amorphous In-Ga-Zn oxide (In:Ga:Zn = 1:3:2), Ga atom (bonded to 4 O; 3.62 Å from the defect) at an O vacancy (charge +2; the missing O was bonded to 2 In and 1 Ga; nearest metals Ga at 2.0 Å, Ga at 2.4 Å, In at 2.4 Å, In at 3.0 Å and Ga at 3.0 Å)
functional: HSE06 on r²SCAN geometries
remark: such values missed their lab check; a learned potential made the glass; includes a lasting rearrangement of the glass
gallium-71 quadrupolar coupling C_Q: -13.6 MHz

underdense amorphous InGaZnO4 of density 4.75 g/cm³, Ga atom (bonded to 5 O; 3.59 Å from the defect) at an O vacancy holding one H (charge +1; as H on metal; the missing O was bonded to 1 Ga and 3 Zn; nearest metals Ga at 1.7 Å, Zn at 2.0 Å, Zn at 2.3 Å, Zn at 2.6 Å and Ga at 3.8 Å)
functional: HSE06 on r²SCAN geometries
remark: such values missed their lab check; a learned potential made the glass
gallium-71 quadrupolar coupling C_Q: -11.2 MHz

amorphous oxide of In and Ga in the atomic ratio 3:1, Ga atom (bonded to 4 O; 2.75 Å from the defect) at interstitial H (charge -1; as H on metal; nearest metals In at 1.9 Å, In at 2.0 Å, Ga at 2.8 Å, Ga at 3.2 Å and In at 3.4 Å)
functional: LAK on r²SCAN geometries
remark: such values missed their lab check; a learned potential made the glass; usually not the lowest form at this charge
gallium-71 quadrupolar coupling C_Q: 14.4 MHz

a-InGaZnO (In:Ga:Zn = 2:2:1), Ga atom (bonded to 6 O; to 5 O without the defect; 3.99 Å from the defect) at interstitial H (charge -1; as H on metal; nearest metals In at 1.8 Å, Ga at 1.9 Å, Zn at 3.3 Å, In at 3.4 Å and In at 3.4 Å)
functional: r²SCAN
remark: such values missed their lab check; a learned potential made the glass; usually not the lowest form at this charge; includes a lasting rearrangement of the glass
gallium-71 quadrupolar coupling C_Q: 9.9 MHz
asymmetry parameter of the nuclear quadrupole interaction: 0.71

amorphous In-Ga-Zn oxide (In:Ga:Zn = 2:1:1), Ga atom (bonded to 5 O; 2.85 Å from the defect) at interstitial H (charge -1; as H on metal; nearest metals Zn at 1.6 Å, Zn at 1.7 Å, In at 2.6 Å, Ga at 2.9 Å and Zn at 3.2 Å)
functional: HSE06 on r²SCAN geometries
remark: such values missed their lab check; a learned potential made the glass; usually not the lowest form at this charge; includes a lasting rearrangement of the glass
gallium-71 quadrupolar coupling C_Q: 24.2 MHz

amorphous oxide of Ga and Zn in the atomic ratio 1:1, Ga atom (bonded to 4 O; 3.01 Å from the defect) at an O vacancy holding two H (charge 0; as two H on metals; the missing O was bonded to 2 Ga and 1 Zn; nearest metals Ga at 1.8 Å, Zn at 1.9 Å, Ga at 2.2 Å, Zn at 3.2 Å and Ga at 3.2 Å)
functional: LAK on r²SCAN geometries
remark: such values missed their lab check; a learned potential made the glass
gallium-71 quadrupolar coupling C_Q: 15.0 MHz

a-InGaZnO (In:Ga:Zn = 5:1:3), Ga atom (bonded to 4 O at 1.81 to 1.91 Å), defect-free, quenched sample 2
functional: HSE06 on r²SCAN geometries
remark: such values missed their lab check; a learned potential made the glass
gallium-71 quadrupolar coupling C_Q: 20.5 MHz

am-Ga2O3, Ga atom (bonded to 5 O; 3.35 Å from the defect) at an O vacancy holding one H (charge -1; as H on metal; the missing O was bonded to 3 Ga; nearest metals Ga at 1.7 Å, Ga at 1.9 Å, Ga at 2.2 Å, Ga at 2.7 Å and Ga at 3.2 Å)
functional: LAK on r²SCAN geometries
remark: such values missed their lab check; a learned potential made the glass; metals trap two of the electrons, and in HSE06 such forms are almost never as stable as charge +1
gallium-71 quadrupolar coupling C_Q: 25.6 MHz